Simulation summary

1. AlMn in Pm-3m, Mn-site Re (ReMn), 1/16 substitution: PBEsol+DMFT largest lasting moment of a d shell in the paramagnet 2.610 μB, largest instantaneous moment of a d shell 2.991 μB
2. Cu2Ni3 in R-3m, (10-11) facet, 4.3 Å thick: r2SCAN meta-GGA work function 4.55 eV
3. P2Pd7SnTe2 in I4/mmm, Te-site Cl (ClTe), 1/4 substitution: HSEsol (remark: doubtful: the average over energy may be far from the value at the Fermi level itself, and can even change the other way) density of states within about 0.4 eV of the Fermi level 0.275 states/eV per atom
4. Nb2BAs in P63/mmc, (11-20) surface, 6.7 Å film: DFT (PBEsol) work function 4.22 eV
5. Ge7V10 in P-31m, Ge-site Al (Al(Ge)) (6-fold site), 7.14% Al-doped: optPBE-vdW density of states within about 0.4 eV of the Fermi level 0.806 states/eV per atom
6. MgRhPdZn in F-43m, (110) surface, 6.4 Å film: MVS (remark: doubtful) work function 4.38 eV
7. MgRhZr in Pnma, (001) facet, 12.2 Å thick: DFT (PBEsol) density of states within about 0.2 eV of the Fermi level 0.713 states/eV per atom
8. C2MoW in Imm2, (100) facet, 7.2 Å thick: HSE06 hybrid DFT (remark: doubtful) density of states within about 0.2 eV of the Fermi level 0.266 states/eV per atom